Simulation summary

- ordered Cd0.5Zn0.5Te [R3m, rhombohedral]: r2SCAN+rVV10 distance to the next valence band 0.00 eV
- chromium arsenide [P6_3/mmc, hexagonal]: r2SCAN meta-GGA states at the Fermi level 0.32 per eV per atom
- NbBe2 [Fd-3m, cubic]: r2SCAN meta-GGA field gradient Vzz (Nb) 0.00 ×10²¹ V/m², field gradient Vzz (Be) 0.38 ×10²¹ V/m², field gradient's asymmetry (Be) 0.00, quadrupole coupling size (Be) 0.480 MHz, highest NQR line (Be) 0.240 MHz
- Li2CoO3 [C2/m, monoclinic]: HSE06 hybrid DFT calculated least direct gap 2.82 eV
- Bi4O5F2 [P-1]: r2SCAN + spin-orbit coupling valence spin splitting 0.00 meV, valence spin splitting coefficient α 0.00 eV Å, conduction spin splitting 0.00 meV, conduction spin splitting coefficient α 0.00 eV Å
- LaMg2Al [Cmcm, orthorhombic]: r2SCAN meta-GGA quadrupole coupling size (Mg) 2.05 MHz, highest NQR line (Mg) 0.586 MHz, field gradient Vzz (Al) 1.40 ×10²¹ V/m², field gradient's asymmetry (Al) 0.89, quadrupole coupling size (Al) 4.95 MHz, highest NQR line (Al) 1.33 MHz
- Ba3Au4Zn2In2 [P-3m1]: r2SCAN meta-GGA colour CIELAB (L*) 79, colour CIELAB (a*) 0.00, colour CIELAB (b*) 4, colour CIELAB (C*) 4
- C12H12BIN2O3 [P-1, triclinic]: r2SCAN+rVV10 electrons per atom (filled shells, O 2p) 4.9, band centre from the valence band top (filled shells, O 2p) -3.75 eV, electrons per atom (filled shells, N 2p) 3.8, band centre from the valence band top (filled shells, N 2p) -4.91 eV, electrons per atom (filled shells, I 5p) 5.0, band centre from the valence band top (filled shells, I 5p) -1.39 eV
- Ru5Ir [Cm, monoclinic]: r2SCAN meta-GGA interband ε2 (3 eV) 33, interband ε2 (5 eV) 9.2
- VPd5Au4 [P4/mmm, tetragonal]: r2SCAN meta-GGA electrons per atom (filled shells, V 3d) 3.7, band centre from the Fermi level (filled shells, V 3d) -1.77 eV, electrons per atom (filled shells, Pd 4d) 9.4, band centre from the Fermi level (filled shells, Pd 4d) -2.50 eV, electrons per atom (filled shells, Au 5d) 9.7, band centre from the Fermi level (filled shells, Au 5d) -4.12 eV
- AcIrBeN [P4/nmm, tetragonal]: r2SCAN meta-GGA mean Bader charge (Ac) 1.96 e, mean Bader charge (Ir) -1.50 e, mean Bader charge (Be) 1.61 e, mean Bader charge (N) -2.08 e
- Na2Er2B2TeO10 [P2_1/c, monoclinic]: r2SCAN meta-GGA elastic constant (C44) 49.1 GPa, elastic constant (C55) 46.0 GPa, elastic constant (C66) 50.3 GPa, elastic constant (C15) -3.2 GPa, elastic constant (C25) 9.2 GPa, elastic constant (C35) -35.6 GPa
- LaCePt2Sb2 [P3m1, trigonal]: r2SCAN+rVV10 net moment 0.2 μB/atom
- C9H12Cl2CuN4 [P-1, triclinic]: r2SCAN+rVV10 site moments (Cu) 0.61 μB
- Rb4BiH [Cmcm, orthorhombic]: r2SCAN shifted to the HSE06 gap + spin-orbit coupling refractive index at 589 nm (along a) 2.18, refractive index at 589 nm (along b) 2.28, refractive index at 589 nm (along c) 1.91
- MgIn3Ga3 [R-3, rhombohedral]: r2SCAN meta-GGA (remark: elastically unstable) density 6.32 g/cm³